[r2SCAN+rVV10] 4H-SiC(11-20), clean before adsorbing 14.9 S nm⁻², 1.07 nm² slab cell (remark: a rebuilt layer, which a real surface needn't reach; from a provisional projection): ⟨ICOHP⟩ of intact C–Si back bonds, before modification, surface C sites taking up 1 added S = -8.77 eV, post-modification mean ICOHP of surviving back bonds to Si at surface C bonded to 1 added S = -6.48 eV